HSE06 ΔSCF on r²SCAN geometries gives the (C_{O} + Li_{i}) complex in monoclinic hafnium(IV) oxide (P2_1/c, monoclinic) (charge +1, on the O site with 4 Hf at 2.14 to 2.25 Å, atom: Li with 5 O at 1.86 to 2.40 Å, 1 C at 2.26 Å and 5 Hf at 2.59 to 2.81 Å, part of the defect) (remark: such values missed their lab check, which had only other elements) a core-level Li 1s binding-energy shift (relative to Li on Hf's site at charge -3) of 0.99 eV.